Simulation summary

amorphous TiO2 with 4.1×10¹⁴ OH/cm², reaction O-[C4H12NSi]* + Ru(EtCp)2 → O-Ru(EtCp)* + [C4H12NSi]EtCp* (Ru(EtCp)2 = bis(ethylcyclopentadienyl)ruthenium) at a full inhibitor layer of bis(dimethylamino)dimethylsilane (bound by SiMe2(NMe2)2 + H* → SiC4H12N* + C2H7N; 2.0 per nm²), less one molecule per cell,, supercell area of 1.46 nm²; r2SCAN+rVV10 (remark: not checked against measurements; an unconfirmed saddle; one patch of a glass that a learned potential made); transition-state energy (relative to the separated reactants): 2.66 eV; activation barrier (from the adsorbed state): 3.67 eV
glassy CaMgSi2O6; DD-PBE0 on r2SCAN+rVV10 cells (remark: a learned potential made the glass); theoretical gap with tail states: 7.95 eV
NiAl (CsCl prototype) with Ni replaced by Ta at the Σ5 [001](310) STGB, 1.29 at/nm² of solute; RPBE (remark: not checked against measurements); segregation energy from the same sort of site in bulk NiAl (negative if bound) (most stable site): -1.83 eV
clean Mo(110) surface, reaction SiMe3(NHSiMe3) → C6H18NSi2* + H* (by C-H scission; SiMe3(NHSiMe3) = hexamethyldisilazane), supercell area of 1.12 nm²; rev-vdW-DF2//r2SCAN+rVV10 (remark: not checked against measurements); reaction energy (from the separated reactants to the adsorbed products, with the surface annealed): -1.93 eV
gaseous InMe2(StBu), name: (tert-butanethiolato)dimethylindium; ωB97M-V without VV10//ωB97X-D3(BJ); dipole moment: 1.92 D
rutile MgF2 (P42/mnm, #136), H-on-F substitution (H_F); hybrid DFT (HSE06); highest stable charge: 2 e; lowest stable charge: 0.00 e
isolated neutral B–Rb diatomic system, lowest-energy state found, with respect to the isolated atoms; scalar-relativistic LDA (remark: not checked against measurements); interaction energy (0.9 Å apart): 67.73 eV; interaction energy (1 Å apart): 43.44 eV; interaction energy (1.1 Å apart): 27.89 eV; interaction energy (1.2 Å apart): 18.06 eV; interaction energy (1.3 Å apart): 11.84 eV; interaction energy (1.4 Å apart): 7.875 eV
amorphous InGaZnO_x (In/Ga/Zn molar ratio 5/1/6), O vacancy holding two H (charge +1; as one H on metal and a hydroxyl; the missing O was bonded to 2 In and 1 Ga; nearest metals Ga at 1.9 Å, In at 2.4 Å, In at 2.5 Å, Zn at 3.2 Å and Zn at 3.7 Å); hybrid DFT (HSE06) (remark: not checked against measurements; a learned potential made the glass); energy relative to the mean of the two neighbouring charge states (positive if this form is never stable): 0.53 eV
wurtzite AlN (P63mc), Be on Al's site next to a vacancy of Al, net spin 0 μB at charge -2 and 1 μB at charge -3; HISS (remark: the spin is unsure; may be a broken-symmetry spin state; the pair isn't bound at some charges; such barriers missed their lab check, and real ones can be far lower); Marcus capture barrier (hole capture at charge -3): 1.63 eV
Sn substituting for Ti in amorphous Ti42Si8N50, average over sites; PBEsol on r2SCAN geometries (remark: not checked against measurements; a learned potential made the glass; some hops differ from the host atom's; sites were chosen for an easy hop of the host's atom); binding energy to a neighbouring Ti vacancy (positive if they attract): 0.56 eV
hydroxylated hexagonal La2O3(0001), with 10.0 OH per nm², reaction OH* + BuSH → SBu* + H2O (BuSH = butanethiol), 1.20 nm² cell, gas at 10 Pa; transition-state theory on ωB97M-V//r2SCAN+rVV10 (remark: not checked against measurements; an upper limit; the slab has a lower form; the surface has many forms, and lower ones may exist); Arrhenius activation energy of desorption of the gaseous product (250 °C): 0.66 eV; log10 of the rate constant of desorption of the gaseous product in s⁻¹ (250 °C): 9.9
the gas-phase dissociation As(OEt)⁺ → As⁺ + OEt; ωB97M-V//ωB97X-D3(BJ) (remark: not checked against measurements; an atom's spin-orbit lowering may be too small; a structure keeps a stray imaginary mode); dissociation energy at 0 K: 4.51 eV
SiO2 in non-crystalline form, reaction Si-O + H2S → Si-SH + H-O of one molecule with one Si-O bond, attack at the Si of one SiO4 unit, 1.62 Å bond taken as typical, leaving O shared by 2 Si with a bridging angle of 142°; transition-state theory on r2SCAN+rVV10 (remark: not checked against measurements; a learned potential made the glass; no tunnelling or back reaction); log10 of the prefactor in s⁻¹ (including the zero-point term, 25 °C): 12.7; log10 of the rate constant in s⁻¹ (once the molecule is beside the bond, 400 °C): -5.6; log10 of the rate per bond in s⁻¹ (in equilibrium with the gas at 1 bar, 400 °C): -10.6; log10 of the prefactor in s⁻¹ (including the zero-point term, 400 °C): 12.1; log10 of the rate constant in s⁻¹ (once the molecule is beside the bond, 900 °C): 1.8; log10 of the rate per bond in s⁻¹ (in equilibrium with the gas at 1 bar, 900 °C): -3.8
MgO, complex formed by a B-on-Mg substitution and an O vacancy (B_Mg–V_O), charge +3, Cs symmetry, local vibrational mode: the 2nd highest of 4; DFT (r2SCAN) (remark: its lab check passed, but had no case like this); harmonic wavenumber: 1142 cm-1; harmonic wavenumber (¹⁰B in place of ¹¹B at the defect's B): 1183 cm-1
wurtzite GaN with Lu on 8.33% of the cation sites, (0001) film at +1% biaxial strain, one quasi-random Ga44Lu4N48 cell; DFT-LDA (remark: the same calculation in HSE06 missed its lab check); theoretical band gap (counting any defect levels): 2.04 eV
gas-phase dissociative electron attachment e⁻ + CuCp(py) → Cu(py)⁻ (as loosely held pieces) + Cp, py: pyridine; ωB97M-V//ωB97X-D3(BJ) (remark: not checked against measurements); thermochemical threshold energy at 0 K: 2.47 eV
cubic rocksalt (B1) GaN with 41.7% scandium substitution on the cation sublattice, zero pressure, one Ga28Sc20N48 SQS; r2SCAN+rVV10 (remark: this method missed its lab check); energy relative to the wurtzite phase: 207.5 meV per formula unit
the gas-phase reaction As(OiPr)3 + NH3 → As(NH2)(OiPr)2 + iPrOH; transition-state theory on r2SCAN-D4//PBE0-D3(BJ) (remark: not checked against measurements; the barrier from the reactants' complex may be much higher); log10 of the rate per molecule in s⁻¹ under 100 Pa of the co-reactant (200 °C): -7.9; log10 of the rate per molecule in s⁻¹ under 100 Pa of the co-reactant (300 °C): -6.2; log10 of the rate per molecule in s⁻¹ under 100 Pa of the co-reactant (400 °C): -4.9
Al2O3 on SiO2/Si(001), mean line of the regular Al atoms inside the amorphous Al2O3 in a stack; PBEsol ΔSCF on HSE06 geometries (remark: one small model of the interface); core-level Al 2p binding energy (from the valence band maximum of Si, calibrated to one measured line): 75.62 eV
GaF3 in its bulk form (R-3c), etch reaction GaF3(s) + HCl(g) → GaF2Cl(g) + HF(g); RPBE//r2SCAN+rVV10 (remark: only r2SCAN+rVV10 has a lab check's verdict); overall reaction energy per atom removed: 0.74 eV
polar o-Hf0.5Zr0.5O2 with 12.5% of the cations replaced by C, unstressed, one Hf14Zr14C4O64 special quasi-random structure, single-domain, long axis labelled 1, positive 3 along the polarization relative to the fluorite parent phase; DFT (PBEsol) (remark: not checked against measurements); elastic constant C11: 247 GPa; elastic constant C22: 284 GPa; elastic constant C33: 306 GPa; elastic constant C23: 100 GPa; elastic constant C13: 101 GPa; elastic constant C12: 111 GPa
amorphous InGaZnO4 of low density (4.75 g/cm³), O atom (bonded to 2 In and 1 Ga at 1.86 to 2.16 Å), defect-free, quenched sample 8; LAK on r2SCAN geometries (remark: such values missed their lab check; a learned potential made the glass); quadrupole coupling C_Q of ¹⁷O: 4.28 MHz
the reaction Ti(N(CH3)2)2(NH)Cl2* → Ti(N(CH3)2)2(NH)Cl* + Cl* on N/Ti-terminated TiN(100); r2SCAN+rVV10//rev-vdW-DF2 (remark: this method puts whole depositions too far uphill); reaction energy (each species adsorbed separately): -0.24 eV
HfSi2 (Cmcm, #63), interstitial Hf (Hf_i); DFT (PBEsol) (remark: the same calculation in r2SCAN missed its lab check on diffusion in compounds; its lowest form is Hf on Si's site plus Si interstitial; a lower path may exist); saddle-point energy relative to the unreconstructed defect (along b): 4.13 eV; migration barrier (along c): 1.12 eV; activation energy of diffusion, formation plus migration (along c, stoichiometric crystal at 300 °C): 7.32 eV; migration barrier counted from the lowest metastable state on its path (along c): 0.59 eV; saddle-point energy relative to the unreconstructed defect (along c): 1.08 eV